{"compound": "2H-AlN", "system": "pair made of Ca at the Al position and Ca at the Al position (Ca_Al–Ca_Al), charge +1, spin 3/2, about C1 symmetry, nucleus: Al with 4 N at 1.86 to 1.90 Å, 3.92 Å from the atom with the most spin", "method": "DFT-HSE06", "remark": "the ground state is unsure; the isotropic part lacks core polarization", "isotropic component of the aluminum-27 hyperfine interaction [MHz]": -9.34, "axial part b of the aluminum-27 hyperfine interaction (A∥ = A_iso + 2b) [MHz]": 0.27}
{"compound": "corundum (Al2O3)", "system": "pair made of Zn at the Al position and Mg at the Al position (Zn_Al–Mg_Al), charge +1, spin 3/2, about C1 symmetry, nucleus: Al with 6 O at 1.83 to 1.99 Å, 6.6 Å from the atom with the most spin", "method": "DFT-HSE06", "remark": "the isotropic part lacks core polarization", "isotropic component of the aluminum-27 hyperfine interaction [MHz]": -8.08, "axial part b of the aluminum-27 hyperfine interaction (A∥ = A_iso + 2b) [MHz]": 0.38}